DFT results

According to DFT-PBEsol, Sc4Ti2MgZnN2 (I4/mmm) (remark: doubtful: the cell and its end members may not have kept one structure) has an enthalpy of mixing ΔH_mix from the P4/mmm end members Sc2TiZnN and Sc2TiMgN of 11.46 meV atom⁻¹.